compound & case & method & remark & result \\
\hline
monoclinic HfO$_2$(001) slab supported on non-crystalline SiO$_2$ & Hf atom (bonded to 1 H at 2.06 Å and 7 O at 2.08 to 2.48 Å; bonded to the added H; 4.0 Å into the monoclinic HfO2 from the interface) at interstitial H (charge -1; 4.2 Å into the monoclinic HfO2 from the interface) in a stack & PBEsol ΔSCF on HSE06 geometries & atoms' shifts narrowly missed their lab check; one small model of the interface; the frozen core made Hf's shifts 21% too large in test molecules & core-level Hf 4f binding-energy shift (relative to the same atom without the defect) -0.15 eV; initial-state part of the Hf 4f shift (relative to the same atom without the defect) -0.04 eV; final-state (screening) part of the Hf 4f shift (relative to the same atom without the defect) -0.11 eV \\
HfO$_2$ on (001) Si with a nitrided SiO$_2$ IL & Hf atom (bonded to 4 O at 1.95 to 2.16 Å and 1 N at 2.04 Å; 0.4 Å into the amorphous HfO2 from the SiO2/HfO2 interface nearest the channel's lower face) in a stack & PBEsol ΔSCF on HSE06 geometries & atoms' shifts narrowly missed their lab check; one small model of the interface; a final state kept from drawing electrons into an empty level; the frozen core made Hf's shifts 21% too large in test molecules & core-level Hf 4f binding-energy shift (relative to the mean line inside the amorphous HfO2) -0.52 eV; initial-state part of the Hf 4f shift (relative to the mean line inside the amorphous HfO2) -0.76 eV; final-state (screening) part of the Hf 4f shift (relative to the mean line inside the amorphous HfO2) 0.24 eV \\